DFT results

Task: estimate the r²SCAN+D3(BJ) result for an atomically thin sheet of CaTlTeI (remark: doubtful).
Answer: ionisation energy 6.27 eV

Task: estimate the r²SCAN result for CsRbGeCl3Br in Amm2.
Answer: heat of formation -1.66 eV per atom